DFT results

monoclinic HfO2, substitutional Ti on the Hf site next to substitutional Y on the Hf site, charge 0, spin 1/2, about C1 symmetry, nucleus: Ti with 6 O at 1.84 to 2.15 Å, part of the defect, 2.79 Å from the atom with the most spin | DFT-HSE06 (remark: a lower, rearranged state exists) | integrated spin magnetization in the atom's Voronoi volume -0.022 electrons | s-projected spin magnetization within the atom's PAW sphere -0.001 electrons | atomic p spin population ρp (PAW sphere) -0.002 electrons | integrated d spin density inside the atomic PAW sphere -0.021 electrons